Formula, Space group, System, Functional, Remark, Result
tetragonal Sr3Sc2O6, "I4/mmm, No. 139", "La-for-Sr substitution (LaSr), site 2a at 0 0 0, in the growth that favours it most", r²SCAN with HSE06 band edges, further charges may be stable, formation energy with Fermi level at valence band top (charge +1) -3.80 eV
WMoS4, P-3m1, "F on S's site, site 2d at 1/3 2/3 0.31", HSE06, -, transition level above valence band (+1/0) 0.34 eV; transition level below conduction band (+1/0) 1.01 eV
Nb3SiGa, "P4/mbm, No. 127", random substitutional alloy, r²SCAN, -, energy of formation -0.60 eV per atom
4H-SiC, -, "Ta-for-Si substitution (TaSi), site 2a at 0 0 0", HSE06, further charges may be stable, transition level above valence band (+1/0) 2.51 eV; transition level below conduction band (+1/0) 0.63 eV
8H-ZnS, -, "O-for-S substitution (OS), site 2b at 1/3 2/3 0.84, in the growth that favours it most", r²SCAN with HSE06 band edges, -, formation energy with Fermi level at valence band top (charge 0) 0.62 eV; formation energy with Fermi level at valence band top (charge -1) 4.34 eV; formation energy with Fermi level at valence band top (charge -2) 8.29 eV
ZB InP, -, Cd-for-In substitution neighboring a Cd-for-In substitution (CdIn–CdIn), HSE06, the host may rearrange around Cd_In–Cd_In(0), metastable transition level above valence band (0/-1) 0.01 eV; metastable transition level below conduction band (0/-1) 1.34 eV
Y2Mo1.5Mn0.5O7, Fd-3m, random alloy, r²SCAN+U, -, mean sizes of spin moments in atomic spheres (Mn) 3.44 μB; mean sizes of spin moments in atomic spheres (Mo) 0.93 μB
YCuSe2, C2/m, Ni on Cu's site, DD-RSH-CAM, -, transition level above valence band (+1/0) 1.30 eV; transition level below conduction band (+1/0) 0.95 eV
monoclinic Ba3Bi2(PO4)4, "C2/c, No. 15", "La-for-Ba substitution (LaBa), site 4e at 0 0.05 0.25", r²SCAN with HSE06 band edges, -, emission width at 300 K (hole capture at charge 0) 0.76 eV
cubic Zr3N4, -, "vacant N site (VN), in equilibrium with the phases into which the crystal would decompose", r²SCAN with HSE06 band edges, further charges may be stable, formation energy with Fermi level in mid gap 1.87 eV
orthorhombic Fe2B (0 1 0), "Fddd, No. 70", "top layer Fe, then Fe2B2", r²SCAN, -, moment within spheres of topmost atoms (Fe) 2.92 μB
monoclinic Li3Ta12O31, "Pm, No. 6", -, r²SCAN, -, states at Fermi level with spin-orbit coupling 0.009 per eV per atom; cohesive energy with spin-orbit coupling 6.95 eV/atom
PbCl2-type EuCl2 (0 0 1), -, "top layer Cl, then Eu, Cl and Cl, from the bulk band edges", HSE06, -, ionization potential 4.66 eV
sphalerite-type CdTe, -, As-for-Te substitution neighboring an As-for-Te substitution (AsTe–AsTe), HSE06, the host may rearrange around As_Te–As_Te(0); a lower state of As_Te–As_Te(-1) may be missing, metastable transition level above valence band (0/-1) 0.48 eV; metastable transition level below conduction band (0/-1) 1.03 eV
monoclinic Ti3W (2 0 -3), "P21/m, No. 11", "top layer Ti (out of Ti3W), then Ti2W (out of Ti3W) and Ti3W", r²SCAN, -, work function 3.39 eV
epsilon-Ni3N, -, "pair of N_Ni and Ni_N antisite defects, charge: 0", r²SCAN, "ends as another defect, in which an exchanged atom lies far from the site that it was given", energy to exchange two nearby atoms 4.79 eV